DFT results

| Compound | Space group | Case | Functional | Average nearest-neighbor distance [angstrom] | Geometric slab thickness excluding atomic radii [angstrom] | Minimum atomic pair distance r_min [angstrom] |
|---|---|---|---|---|---|---|
| SrPdTe | P-6m2 | (11-20) surface, 9.2 Å film | r2SCAN | 2.794 | 7.389 | 2.574 |